Computed values

crystal	symmetry	method	remark	formation energy per atom [eV/atom]
Hf3SeS5	P31m, No. 157	PBE+D3(BJ)	-	-1.63
Zr3HfO8	P1, No. 1	MACE-MPA-0+D3(BJ) (machine-learned potential)	-	-3.63
PbMg	Pmma, No. 51	SevenNet-0 (machine-learned potential)	-	-0.05
PdFeAs2Se2	P2_1, No. 4	DFT-PBE	doubtful: it includes the strain energy of another functional's geometry	-0.21
Nb3Ta3Hf2C8	Cm, No. 8	DFT-r2SCAN	-	-0.84
Heusler GaPd2Li	-	DFT-PBE	doubtful: it includes the strain energy of another functional's geometry	-0.68
Pd2Cu2Zr3Si2	Amm2, No. 38	DFT-PBEsol	-	-0.78
Tl3AsSeS2	Cm, No. 8	DFT-PBE	-	-0.30